First-principles data

r²SCAN run on tetragonal RuMn2V5 (P4/mmm), (1 1 2) face finished: E_vac − EF = 4.6 eV
GGA-PBEsol run on rhombohedral Ga2Pt3Te2 (R-3m), (0001) face finished: E_vac − EF = 4.5 eV
r²SCAN run on monoclinic Cu15O16 (C2/m), (1 0 0) face finished: E_vac − EF = 6.3 eV
r²SCAN run on tetragonal ZnPt8 (I4/mmm), (3 0 1) face finished: E_vac − EF = 5.5 eV
r2SCAN+rVV10 run on K2Hf3Pd9As3P4 (P21/m), (001) surface finished: E_vac − EF = 3.9 eV
r²SCAN run on orthorhombic In4Pt2Th5 (Pbam), (4 0 1) face finished: E_vac − EF = 3.4 eV
r²SCAN run on rhombohedral Al2Ni3Si2 (R-3m), (01-18) face, non-spin-polarized finished: E_vac − EF = 4.8 eV
GGA-PBEsol run on orthorhombic PtRh2Cs2Ge3 (Cmcm), (0 1 0) face finished: E_vac − EF = 1.4 eV